DFT results

According to r²SCAN, a neutral vacant titanium site in Ti6PdAl3 (P2_1/m, monoclinic) (Wyckoff position 2e at (0.6, 0.25, 0.23), Ti-rich limit) has a formation enthalpy of 1.87 eV.
At the r2SCAN with HSE06 band edges level, an aluminum-for-hafnium substitution in HfOS (hafnium oxysulfide) (P2_13, cubic) (remark: further charges may be stable) shows a zero-phonon transition energy for electron capture by the q = 0 defect of 3.19 eV, a Franck–Condon shift for electron capture at charge 0 of 0.79 eV, a mean energy of the phonons coupled to electron capture by a center of charge 0 of 40 meV, a lower bound on the HR factor for electron capture at charge 0 of 19.8, a classical barrier for electron capture by multiphonon emission at a center of charge 0 of 1.82 eV and a luminescence peak if a centre of charge 0 captures an electron radiatively of 2.40 eV.